First-principles data

| Compound | Space group | System | Functional | Remark | Isotropic ³³S hyperfine coupling a [MHz] | Axial ³³S hyperfine coupling b (A∥ = a + 2b) [MHz] |
|---|---|---|---|---|---|---|
| C | Fd-3m | S on C's site next to S on C's site, charge +1, spin 1/2, about C2h symmetry, nucleus: S with 3 C at 1.67 to 1.73 Å and 1 S at 1.70 Å, part of the defect and with the most spin, mean of 2 alike | HSE | the isotropic part lacks core polarization | -11.6 | 7.93 |
| 4H-SiC | P63mc | S on C's site next to S on C's site, 4H polytype, charge +1, spin 1/2, on the hexagonal site of C and the quasi-cubic site of C, about Cs symmetry, nucleus: S with 4 Si at 2.12 to 2.29 Å, part of the defect, 2.29 Å from the atom with the most spin | DD-PBE0 on HSE06 geometries | the isotropic part lacks core polarization | 47.0 | 0.99 |
| α-quartz silica | - | S_O-Mg_Si complex, charge +1, spin 1/2, about C1 symmetry, nucleus: S with 1 O at 1.59 Å and 1 Si at 2.32 Å, part of the defect and with the most spin | r2SCAN on HSE06 geometries | this charge is never the stable one; the isotropic part lacks core polarization | 86.8 | 73.7 |
| gallium arsenide | - | H_i-S_As complex, charge +1, spin 1/2, about C3v symmetry, nucleus: S with 1 H at 1.60 Å and 3 Ga at 2.45 Å, part of the defect and with the most spin | r2SCAN on HSE06 geometries | this charge is never the stable one; the isotropic part lacks core polarization | 91.9 | 31.3 |
| silicon | - | Se_Si-S_Si complex, charge +1, spin 1/2, about C3v symmetry, nucleus: S with 3 Si at 2.29 Å, part of the defect, 2.29 Å from the atom with the most spin | HSE | probably depends on the cell's size; sensitive to the k-mesh; the isotropic part lacks core polarization | 117 | 0.98 |